| compound | space group | case | measured | functional | remark | result |
|---|---|---|---|---|---|---|
| ZnMg2O3 (010) surface | C2/m, No. 12 | 4.5 Å slab | - | GGA-PBE | - | specific surface energy 1.87 J m⁻² |
| PtZrSi | F-43m, No. 216 | substitutional vanadium impurity at the Zr site, 1-in-8 replacement | - | GGA-PBE | - | lattice parameter a 6.096 Å; ⟨dNN⟩ (dopant site, 4-fold coordination) 2.546 Å; per-atom volume change ΔV/V0 -1.649 % |
| Sn2SbS2I3 | Cmc21, No. 36 | freestanding sheet, 1 layer thick | - | DFT-LDA | - | me* 0.31 m_e |
| Al2LiNaO4 (010) surface | C2/m, No. 12 | 4.3 Å slab | - | GGA-PBEsol | - | computed minimum direct band gap 2.425 eV |
| hafnium nickel tin half-Heusler (110) surface | - | 4.3 Å slab | - | PW91 | - | valence band maximum below the vacuum level 3.96 eV |
| NbTaP2O10 | P4mm, No. 99 | neutral O vacancy defect (site 3 of 4), 28-atom cell, chemical potentials of the pure elements | - | r2SCAN meta-GGA | - | ΔEf 7.18 eV |
| AgHf2 | I4/mmm, No. 139 | substitutional Sc impurity at the Hf site, with 25% scandium | - | r2SCAN meta-GGA | - | lattice parameter a 3.185 Å; c lattice constant 12.10 Å; ⟨dNN⟩ (dopant site, 12-fold coordination) 3.083 Å; per-atom volume change ΔV/V0 0.591 % |
| Sn2S3Se | Pm, No. 6 | - | - | r2SCAN+rVV10 | doubtful | me* 0.35 m_e |
| rock-salt lead sulfide (001) surface | - | 18.1 Å slab | - | GGA-PBE | - | specific surface energy 0.16 J m⁻² |
| InAlSc2N4 (010) surface | Cm, No. 8 | 7.8 Å slab | - | GGA-PBEsol | - | specific surface energy 2.43 J m⁻² |
| ScAlO3 | R-3 | neutral Al vacancy, 40-atom cell | - | r2SCAN meta-GGA | - | net spin magnetization integrated over the cell 3 μB; highest spin magnetic moment among all atomic sites 0.405 μB |
| In2Ga2AsSb3 | P1 | neutral Ga vacancy (next to 4 Sb), 32-atom cell | - | r2SCAN meta-GGA | - | avg. 1NN radial relaxation around the defect (+ outward, − inward) -0.295 Å; greatest distance moved by any host atom 0.450 Å |
| TiHfBN | R3m, No. 160 | substitutional Na impurity at the Hf site, 1-in-7 replacement | - | GGA-PBE | - | DOS near EF (about ±0.4 eV) 0.313 states/eV per atom |
| BaLi4N2 | I41/amd, No. 141 | - | - | GGA-PBEsol | - | computed minimum direct band gap 1.050 eV |
| SiO2 (silica) | Cc, No. 9 | (010) slab, 8.7 Å slab | SiO2 (amorphous): ionisation energy 9.4 eV | DFT-LDA | - | valence band maximum below the vacuum level 6.86 eV |
| AlVLi2O4 (100) surface | Pmmn, No. 59 | 4.0 Å slab | - | GGA-PBEsol | - | highest spin magnetic moment among all atomic sites 1.389 μB |